Be$_2$Al$_2$O$_5$ [C2/c, No. 15]
functional: DFT (PBE)
volume per atom: 8.2 Å³/atom